Compound	Space group	System	Functional	Electronic DOS in a window of about ±0.4 eV centered on the Fermi energy [states/eV per atom]	DOS spin polarization near E_F [%]	Total spin moment m_s of the cell [μB]	Maximum site-projected spin moment [μB]
Pd2Co3	#187	Fe_Co defect (site 1 of 4), 16.7% Fe	HSE06	0.376	-41.25	14.26	3.199